Compound & Symmetry & Case & Functional & Remark & Result \\
\hline
In-Ga-Zn oxide (amorphous, 2:1:2 metal atomic ratio) & - & Zn atom (neighbours O at 1.98, 1.99, 2.06 and 2.08 Å; nearest metal Zn at 2.82 Å; 4.18 Å from the defect) at an O vacancy with one H 3.8 Å away (charge 0; as H on metal; the missing O was bonded to 2 In and 1 Zn; the metals nearest to the vacant site are Zn at 1.6 Å, Ga at 1.8 Å, Zn at 2.2 Å, Zn at 3.1 Å and In at 3.1 Å) & HSE06 on r²SCAN geometries & a learned potential made the glass; this form is never the stable one in HSE06 & spin-up minus spin-down s-electron count in the atomic PAW sphere 0.005 electrons; l = 1 projected spin population in the atom's PAW augmentation sphere 0.003 electrons; on-site d spin population (PAW sphere) 0.001 electrons \\
SiO$_2$(101) surface (α-cristobalite) bearing 4.9 OH/nm² as single silanols & - & reaction O-Sb(NMe2)2* + O → O-Sb(NMe2)(NMeCH2)* + OH (hydrogen abstraction by a radical; following O-H* + Sb(NMe2)3 → O-Sb(NMe2)2* + HNMe2; the grafted Sb is bonded to one O of the surface), slab model with a 1.63 nm² lateral cell & r²SCAN+rVV10 & - & zero-point vibrational contribution to the energy of reaction, from isolated reactants to isolated products -0.12 eV \\
sapphire (Al$_2$O$_3$) & - & copper interstitial defect (Cu$_{\mathrm{i}}$), N↑ − N↓ equivalent to 1 μB at q = +2 and 0 μB at q = +1 & HISS & from an extrapolated curve; such barriers missed their lab check, and real ones can be far lower & hole capture barrier E$_b$ (classical, CCD, initial charge state q = +1) 0.63 eV \\
reactant complex of the gas-phase addition MoO2Br2 + SiH3N(CH3)2 → MoO(N(CH3)2)(SiH3O)Br2 & - & singlet state & ωB97X-D3(BJ) & - & S$_{rel}$ (298 K, 1 bar, separated reactants as zero) -198.7 J/(mol K); Hirshfeld fragment charge (first reactant) -0.19 e \\
W_Zn-doped MgZnO$_2$ (Pmc21) at 6.25% site fraction, 1.3×10²¹ W/cm³ & - & ordered alloy, periodic array of neutral dopants, at the undoped r2SCAN lattice, site symmetry 1, no spin-orbit coupling & HSE06 on r²SCAN geometries & not checked against measurements; another form is close in energy, and other methods may prefer it & calculated mean energy of the lowest majority-channel dopant-induced gap band relative to the valence-band maximum 2.01 eV; calculated low-energy edge of the first majority-channel impurity band in the forbidden gap, referenced to the valence band edge 2.01 eV; calculated top of the lowest impurity band in the majority-spin channel in the band gap, measured from the valence band maximum 2.02 eV; filling fraction of the lowest in-gap impurity band in the majority spin channel 100 %; W weight of the lowest majority-spin impurity band in the band gap 76 %; share on W's neighbours of the lowest majority-spin impurity band in the gap 16 % \\
In-Ga-Zn oxide (amorphous, 3:2:1 metal atomic ratio) & - & O atom (bonded to 2 In, 1 Ga and 1 Zn at 1.94 to 2.20 Å), undefected host, quenched structure no. 3 & LAK on r²SCAN geometries & such values missed their lab check; a learned potential made the glass & C_Q (e²qQ/h) of ¹⁷O -2.70 MHz \\
bare WC(0001), ending in W & - & ordered monolayer of the carboxylic acid C11H5F17O2 (R-COOH → RCOO* + ½ H2, R = 1H,1H,2H,2H-perfluorodecyl), coverage 3.42 molecules nm⁻², 1 per surface cell & rev-vdW-DF2 & not checked against measurements & bare-substrate work function 5.12 eV \\
gaseous VBr3 & - & name: vanadium tribromide & G0W0@ωB97X-D3(BJ)//ωB97X-D3(BJ) & not checked against measurements & binding energy of occupied level 13, counted from the highest, with levels of like energy grouped 13.1 eV; binding energy of occupied level 14, counted from the highest, with levels of like energy grouped 13.3 eV; binding energy of occupied level 15, counted from the highest, with levels of like energy grouped 24.2 eV \\
amorphous In-Ga-Zn oxide (In:Ga:Zn = 2:3:1) & - & O atom (bonded to 2 In and 1 Ga; 3.94 Å from the defect) at an O vacancy (charge +2; the missing O was bonded to 1 In and 2 Ga; nearest metals In at 2.0 Å, Ga at 2.3 Å, Ga at 2.5 Å, Ga at 3.5 Å and Ga at 3.7 Å) & r²SCAN & not checked against measurements; a learned potential made the glass; includes a lasting rearrangement of the glass; without the cell's charged background, about 0.2 eV higher per unit of positive charge; with the core hole its sign may differ & initial-state O 1s core-level binding energy shift relative to the O average in the defect-free film -0.46 eV; change in the atom's initial-state O 1s binding energy on introducing the defect 0.00 eV \\
AlN & - & manganese substitutional on aluminum (Mn$_{\mathrm{Al}}$), charge +1, spin 3/2, about Cs symmetry, nucleus: Al with 4 N at 1.87 to 1.93 Å, 3.15 Å from the atom with the most spin, mean of 2 alike & HSE06 & - & ²⁷Al quadrupolar coupling constant 4.40 MHz; η$_{EFG}$ 0.56; Voronoi spin population of the atom 0.009 electrons; site-projected net spin of s character (PAW sphere) 0.003 electrons; local p-channel spin population (PAW-sphere projection) 0.004 electrons \\
amorphous indium zinc oxide with an atomic In:Zn ratio of 1:2 & - & O atom (neighbours Zn at 1.95 Å (which has 4 O), In at 2.08 Å (4 O), In at 2.19 Å (5 O), Zn at 2.29 Å (5 O); 2.65 Å from the defect) at an O vacancy holding one H (charge -1; as H on metal; the missing O was bonded to 3 In and 2 Zn; nearest metals In at 1.8 Å, Zn at 2.1 Å, In at 2.3 Å, In at 2.8 Å and Zn at 2.9 Å) & r²SCAN & such values missed their lab check; a learned potential made the glass; it may ionize in a larger cell; metals trap two of the electrons, and in HSE06 such forms are almost never as stable as charge +1 & C_Q (e²qQ/h) of ¹⁷O 4.58 MHz; quadrupolar asymmetry 0.14 \\
otherwise H-covered Si(110) & - & band of the rock of CH3 bonded to Si (mixed with the wag of SiH2 bonded to C and Ge; 2 modes per cell) at the reacting site after the step SiH3CH3(g) → SiH2CH3* + H* (at two bonded surface atoms (bare Ge and bare Ge)), 1.3 nm² cell & r²SCAN+rVV10 & the product may have lower forms & intensity-weighted mean harmonic frequency 873 1/cm; ω$_{harm}$ (D in place of H) 678 1/cm \\
the reaction Mo((CH3)3CN)2(N(CH3)2)2* → Mo((CH3)3CN)2(N(CH3)2)* + N(CH3)2* on Si-terminated tetragonal MoSi2(112) precovered with 4.8 H per nm² & - & 1.65 nm² cell & harmonic transition-state theory on RPBE//rev-vdW-DF2 & may be too fast, as any rise to the separated fragments isn't counted & log10 of the reactive sticking probability at 300 °C, assuming no blocking by the layer -16.9 \\
amorphous In-Zn oxide (In:Zn = 5:1) & - & In atom (bonded to 6 O; 3.61 Å from the defect) at interstitial H (charge -1; as H on metal; nearest metals Zn at 1.8 Å, In at 2.0 Å, In at 3.3 Å, In at 3.3 Å and In at 3.4 Å) & LAK on r²SCAN geometries & such values missed their lab check, which had only other elements; a learned potential made the glass; usually not the lowest form at this charge & ¹¹⁵In NQCC (C_Q) -193 MHz \\
CH$_3$CH(CH$_3$)OH(ads) → CH$_3$C(CH$_3$)OH(ads) + H(ads) on Mo(110) at a PhEt precoverage of 1.7 nm⁻² & - & 1.75 nm² cell, PhEt: ethylbenzene & harmonic transition-state theory on optB88-vdW//rev-vdW-DF2 & the same calculation in rev-vdW-DF2 missed its lab check on clean surfaces' barriers; the search may have missed a lower arrangement of the layer; any barrier to entering the layer is left out; may be too fast, as any rise to the separated fragments isn't counted & log10 of the reactive sticking probability at 300 °C, assuming no blocking by the layer -4.1 \\
reaction Ru(EtCp)(dmpd)* → Ru(cyclo[C(CH2CH3)CCHCHCH])(dmpd)* + H* on Ru(10-15) precovered with 5.9 CO per nm² & - & 1.69 nm² cell, dmpd: 2,4-dimethylpentadienyl & r²SCAN+rVV10//rev-vdW-DF2 & the same calculation in rev-vdW-DF2 missed its lab check on clean surfaces' barriers; the barrier may be too high, as the path starts above the reactants' lowest state & E$_{TS}$ − E$_{IS}$, with the adsorbed reactant as initial state 1.49 eV \\
Ir(acac)(CO)$_2$* → Ir(CO)$_2$* + acac* step on iridium (111) precovered with 15.5 Zn per nm² & - & 1.61 nm² cell, acac: acetylacetonate & r²SCAN+rVV10//rev-vdW-DF2 & the same calculation in rev-vdW-DF2 missed its lab check on clean surfaces' barriers; DFT didn't follow the whole path & E$_{TS}$ − E$_{IS}$, with the adsorbed reactant as initial state 0.52 eV; E$_{TS}$ relative to the gas-phase reactant -0.62 eV \\
zircon-type HfSiO$_4$ & - & silicon–yttrium complex (Si$_{\mathrm{Hf}}$–Y$_{\mathrm{Hf}}$), charge 0, spin 1/2, about Cs symmetry, nucleus: Hf with 8 O at 2.08 to 2.29 Å, 4.13 Å from the atom with the most spin & r²SCAN on HSE06 geometries & a lower, rearranged state exists; the isotropic part lacks core polarization & isotropic hyperfine coupling constant of ¹⁷⁷Hf -1.62 MHz; dipolar ¹⁷⁷Hf hyperfine coupling constant T (A∥ = a$_{iso}$ + 2T) 0.17 MHz \\
amorphous indium zinc oxide with an atomic In:Zn ratio of 2:1 & - & O atom (bonded to 3 In and 1 Zn; 3.90 Å from the defect) at interstitial H (charge +1; as a hydroxyl; nearest metals In at 2.7 Å, In at 2.8 Å, Zn at 2.8 Å, In at 2.9 Å and In at 3.1 Å) & HSE06 on r²SCAN geometries & such values missed their lab check; a learned potential made the glass; the sign means little, as η is near 1 & C_Q (e²qQ/h) of ¹⁷O -1.56 MHz \\
HfO2 & Pca21 & interstitial O next to interstitial O, charge -1, spin 1/2, about C1 symmetry, nucleus: O with 1 O at 2.01 Å and 3 Hf at 2.05 to 2.47 Å, part of the defect and with the most spin & HSE06 & this charge is never the stable one; the electron may be partly the host's own & local p-channel spin population (PAW-sphere projection) 0.475 electrons \\
amorphous In-Ga oxide (In:Ga = 1:1) & - & O atom (bonded to 2 In and 2 Ga; 3.53 Å from the defect) at an O vacancy holding one H (charge +1; as H on metal; the missing O was bonded to 2 In and 2 Ga; nearest metals Ga at 2.1 Å, In at 2.2 Å, Ga at 2.4 Å, In at 2.9 Å and In at 3.4 Å) & LAK on r²SCAN geometries & such values missed their lab check; a learned potential made the glass; the structure isn't a minimum in HSE06 & C_Q (e²qQ/h) of ¹⁷O -3.31 MHz \\
GaP & - & tellurium–vacancy complex (Te$_{\mathrm{P}}$–V$_{\mathrm{Ga}}$), charge +1, spin 3/2, about C3v symmetry, nucleus: P with 4 Ga at 2.36 to 2.37 Å, 3.79 Å from the atom with the most spin, mean of 3 alike & r²SCAN on HSE06 geometries & the ground state is unsure; the isotropic part lacks core polarization & isotropic ³¹P hyperfine coupling constant 17.5 MHz; anisotropic part of the ³¹P hyperfine tensor, (A∥ − a$_{iso}$)/2 6.58 MHz \\
cubic In$_2$O$_3$ & - & tin–vacancy complex (Sn$_{\mathrm{In}}$–V$_{\mathrm{O}}$), on In bonded to 6 O at 2.19 Å on average, magnetization 0 μB per cell at charge +3 and 1 μB per cell at charge +2 & HSE06 & one charge is never the lowest (negative U); the pair isn't bound at some charges; such values missed their lab check & E(q = +3, R$_{eq}$ of q = +2) − E(q = +3, R$_{eq}$ of q = +3) 0.57 eV; Huang–Rhys factor S for relaxation in charge state +3 from the geometry of charge state +2 16; effective phonon energy ħΩ in charge state +3, along the +3/+2 configuration coordinate 26 meV; effective phonon energy ħΩ in charge state +2, along the +3/+2 configuration coordinate 18 meV \\
A-type La$_2$O$_3$ & - & aluminum–vacancy complex (Al$_{\mathrm{La}}$–V$_{\mathrm{O}}$), charge -1, at a 4-fold site of O, C1 but nearly Cs symmetry, local vibrational mode: the 2nd highest of 2, mainly a stretch of O-Al & r²SCAN & its lab check passed, but had no case like this; may lie within the host's longitudinal optical band & ω$_{harm}$ 575 1/cm; harmonic wavenumber after ¹⁶O → ¹⁸O isotopic substitution of one oxygen atom 1.85 Å from the defect's aluminum 562 1/cm \\